Computed values

Within r²SCAN+D3(BJ), a neutral vacant oxygen site (next to 2 Bi) in BaBi₄O₆Cl₂ (space group No. 139) (simulation box of 26 atoms) is found to have a max. displacement of host atoms of 0.447 Å.
A neutral oxygen interstitial defect in Cu₉Al₂Ge (copper aluminum germanide) (space group No. 123) (simulation box of 48 atoms) was studied in r2SCAN, where its max. displacement of host atoms equals 0.319 Å.
Within r2SCAN, a neutral oxygen interstitial defect in RbAgSiF₆ (space group No. 149) (simulation box of 27 atoms) is found to have a max. displacement of host atoms of 0.671 Å.
A neutral N interstitial in MgZr9In2 (space group P4/mmm) (24-atom cell) was studied in r2SCAN, where its max. displacement of host atoms equals 0.066 Å.
The neutral nitrogen self-interstitial in Ta₃VN₄ (tantalum vanadium nitride) (space group No. 187) (simulation box of 32 atoms) was studied in r2SCAN, where its max. displacement of host atoms equals 0.571 Å.
A neutral vacant vanadium site in ZrV₄W intermetallic (space group No. 216) (simulation box of 24 atoms) was studied in r2SCAN, where its max. displacement of host atoms equals 0.146 Å.
Within r2SCAN, the neutral magnesium self-interstitial in Ba₂MgP₂ (barium magnesium phosphide) (space group No. 72) (simulation box of 30 atoms) is found to have a max. displacement of host atoms of 0.502 Å.
Within r2SCAN, a neutral nitrogen interstitial defect in Ag₂Cu₇ intermetallic (space group No. 12) (simulation box of 27 atoms) is found to have a max. displacement of host atoms of 0.155 Å.
Within r2SCAN, a neutral tungsten-on-molybdenum antisite defect in TaWMo₂ intermetallic (space group No. 123) (simulation box of 32 atoms) is found to have a max. displacement of host atoms of 0.005 Å.
Within PBEsol, a neutral fluorine interstitial defect in CrMn₃S₆ (chromium manganese sulfide) (space group No. 148) (simulation box of 30 atoms) is found to have a max. displacement of host atoms of 0.182 Å.
Within r2SCAN, a neutral oxygen interstitial defect in Hf₃Cu₂Zn₉ intermetallic (space group No. 12) (simulation box of 28 atoms) is found to have a max. displacement of host atoms of 0.365 Å.
A neutral H interstitial in MgZr2Al (space group I4/mmm) (32-atom cell) was studied in r2SCAN, where its max. displacement of host atoms equals 0.094 Å.
A neutral Ge-on-Sn antisite (2-fold site) in Sn2Ge2STe3 (space group Pm) (32-atom cell) was studied in r²SCAN+rVV10, where its max. displacement of host atoms equals 0.152 Å.
Within r2SCAN, a neutral vacant boron site (site 1 of 3) in NbW₂MoB₄ (niobium tungsten molybdenum boride) (space group No. 38) (simulation box of 24 atoms) is found to have a max. displacement of host atoms of 0.032 Å.
The neutral tin self-interstitial in Sr₂Pd₃InSn₄ intermetallic (space group No. 115) (simulation box of 30 atoms) was studied in r2SCAN, where its max. displacement of host atoms equals 2.453 Å.
Within r2SCAN, the neutral nitrogen self-interstitial in Ca₂HfTaN₄ (calcium hafnium tantalum nitride) (space group No. 10) (simulation box of 32 atoms) is found to have a max. displacement of host atoms of 0.468 Å.